First-principles data

We ran r2SCAN on ZnGaP2N5 (space group Cc) and found that its computed band gap is 3.98 eV. We ran HSE06 on CaP2N4 (space group I-4) and found that its computed band gap is 6.15 eV. When AlB2-type MnB2 is calculated with PBE, the computed band gap is 0.00 eV. Measurements on it find a band gap of 0 eV (a metal, no gap). When FeCoPt (space group P-3m1) is calculated with r2SCAN, the computed band gap is 0.00 eV. When Cu2AlBS4 (space group I-4) is calculated with r2SCAN, the computed band gap is 2.15 eV. We ran r2SCAN on Ba2NiTeO6 (space group R-3m) and found that its computed band gap is 2.34 eV. We ran DD-RSH-CAM on NaAlS2 (space group R-3m) and found that its computed band gap is 4.29 eV. We ran HSE06 on KAlSiO4 (space group R-3m) and found that its computed band gap is 6.30 eV. We ran r2SCAN+rVV10 on BaCu4As2 (space group R-3m) and found that its computed band gap is 0.00 eV. When LiMgBN2 (space group I-4m2) is calculated with HSE06, the computed band gap is 3.82 eV. When Cs2ThO3 (space group P63/mcm) is calculated with r2SCAN, the computed band gap is 2.78 eV. When Ba2LaGaS5 (space group Ima2) is calculated with HSE06, the computed band gap is 2.93 eV. When LiB4F13 (space group P1) is calculated with HSE06, the computed band gap is 10.66 eV. We ran HSEsol on Cs2SrPbI6 (space group P4/mmm) and found that its computed band gap is 2.80 eV. We ran r2SCAN+rVV10 on RbSnIBr2 (space group Pnma) and found that its computed band gap is 1.16 eV. We ran HSE06 on Ru2SnGe2 (space group P-4c2) and found that its computed band gap is 0.81 eV. When Ba2NdAlO5 (space group P21) is calculated with HSE06 (remark: 4f levels left out), the computed band gap is 5.30 eV. We ran HSE06 on NaTiSi2O6 (space group C2/c) and found that its computed band gap is 2.80 eV. When Si6P3H11 (space group P1) is calculated with HSE06, the computed band gap is 4.29 eV. We ran r2SCAN on KAgO (space group I4/mmm) and found that its computed band gap is 1.90 eV. When Ti5Co8Be3 (space group Pm-3m) is calculated with r2SCAN, the computed band gap is 0.00 eV. When Li2P2S6 (space group C2/m) is calculated with DD-RSH-CAM, the computed band gap is 3.69 eV. When YMgTl (space group P-62m) is calculated with HSE06, the computed band gap is 0.00 eV. We ran PBE on BaMg2N2 (space group P-3m1) and found that its computed band gap is 1.09 eV. We ran r2SCAN+rVV10 on KFe3O6 (space group C2/m) and found that its computed band gap is 0.47 eV. When vacancy-ordered double perovskite K2PdBr6 is calculated with HSE06, the computed band gap is 1.31 eV. We ran r2SCAN on Pb3O2S (space group I4/mmm) and found that its computed band gap is 0.75 eV. When Sr2VH6 (space group P-3m1) is calculated with PBE, the computed band gap is 1.11 eV. When MnP-type IrSi (space group Pnma) is calculated with r2SCAN, the computed band gap is 0.00 eV. When YMg2Si (space group Cmcm) is calculated with PBE, the computed band gap is 0.00 eV. When Gd8C4Br3 (space group R-3m) is calculated with r2SCAN+rVV10, the computed band gap is 0.00 eV. When K2Si2O5 (space group I213) is calculated with HSE06, the computed band gap is 5.67 eV.